First-principles data

compound, case, method, remark, result
aqueous ligand exchange [In(H2O)6]³⁺ + C2H2O2S²⁻ → [In(C2H2O2S)(H2O)4]⁺ + 2 H2O, "ligand, in any protonation state: thioglycolate", ωB97M-V/SMD//B3LYP-D4 with 12 explicit outer waters plus a DLPNO-CCSD(T) correction found without them, the same calculation in ωB97M-V/SMD missed its lab check; the method's mean absolute error on like measurements is 2.3 log units, log stability constant (log₁₀ K) at 25 °C 19.0
aqueous equilibrium [Sc(H2O)7]³⁺ + C2H4O7P2⁴⁻ ⇌ [Sc(C2H5O7P2)(OH)(H2O)3]⁻ + 3 H2O, "ligand, in any protonation state: 1-hydroxyethane-1,1-diphosphonate", r2SCAN-D4/SMD//B3LYP-D4 with no outer waters, the same calculation in ωB97M-V/SMD missed its lab check; the method's mean absolute error on like measurements is 8.8 log units, log stability constant (log₁₀ K) at 25 °C 48.4
the aqueous equilibrium [Fe(H2O)6]³⁺ + C5H8NO2⁻ ⇌ [Fe(C5H9NO2)(OH)(H2O)4]²⁺ + H2O, "ligand, in any protonation state: L-prolinate", ωB97M-V/SMD//B3LYP-D4 with no outer waters, this method missed its lab check; the method's mean absolute error on like measurements is 8.1 log units, log stability constant (log₁₀ K) at 25 °C 25.6; standard molar Gibbs energy of reaction at 25 °C -146.3 kJ mol⁻¹
the aqueous equilibrium [RhCl(H2O)5]²⁺ + Cl⁻ ⇌ [RhCl2(H2O)4]⁺ + H2O, -, r2SCAN-D4/SMD//B3LYP-D4 with no outer waters, the same calculation in ωB97M-V/SMD missed its lab check; the method's mean absolute error on like measurements is 8.8 log units, log stability constant (log₁₀ K) at 25 °C 14.7
[Ru(NH2OH)(H2O)5]^2+ + NH2OH <=> [Ru(NH2OH)2(H2O)4]^2+ + H2O (aqueous), "ligand, in any protonation state: hydroxylamine", PBE0-D3(BJ)/SMD//B3LYP-D4 with 12 explicit outer waters, the same calculation in ωB97M-V/SMD missed its lab check; the method's mean absolute error on like measurements is 2.2 log units, log stability constant (log₁₀ K) at 25 °C 9.0
the aqueous equilibrium [In(H2O)6]³⁺ + C2H3N ⇌ [In(C2H3N)(H2O)5]³⁺ + H2O, "ligand, in any protonation state: acetonitrile", PBE0-D3(BJ)/SMD//B3LYP-D4 with 12 explicit outer waters, the same calculation in ωB97M-V/SMD missed its lab check; the method's mean absolute error on like measurements is 2.2 log units, log stability constant (log₁₀ K) at 25 °C 0.0
the aqueous equilibrium [Zn(H2O)6]²⁺ + CH4N2O ⇌ [Zn(CH4N2O)(H2O)5]²⁺ + H2O, "ligand, in any protonation state: urea", r2SCAN-D4/SMD//B3LYP-D4 with no outer waters, the same calculation in ωB97M-V/SMD missed its lab check; the method's mean absolute error on like measurements is 8.8 log units, log stability constant (log₁₀ K) at 25 °C 0.4
the aqueous equilibrium [La(H2O)9]³⁺ + F⁻ ⇌ [LaF(H2O)8]²⁺ + H2O, -, LC-ωPBE-D3(BJ)/SMD//B3LYP-D4 with no outer waters, the same calculation in ωB97M-V/SMD missed its lab check; the method's mean absolute error on like measurements is 8.8 log units, log stability constant (log₁₀ K) at 25 °C 13.4